Simulation summary

Q: What does HSE03 give for La3Ru2Ga3 in C2/m?
A: The D(E) averaged from about 0.2 eV below to about 0.2 eV above EF is 0.474 states/eV per atom.

Task: estimate the DFT (r2SCAN) result for ordered Hf0.5Zr0.5Sb0.5As0.5 in P-3m1.
Answer: mass density 8.788 g/cm3, mean nearest-neighbor separation 2.740 Å, a-axis lattice constant 3.919 Å and lattice constant c 26.50 Å

Q: What does DFT (r2SCAN) give for ScVTa2O8 in P2 (biaxial ε∥ = +3%, (001) plane)?
A: The maximum spin magnetic moment on a single atom is 1.840 Bohr magnetons, the energy difference ΔE with respect to the unstrained lattice is 19.87 meV per atom and the avg. in-plane stress (+ = tension) is 9.271 GPa.

Q: What does v2-sregTM give for CoPt2Pd2 in I4/mmm?
A: The net spin moment is 0.60 μ_B/atom.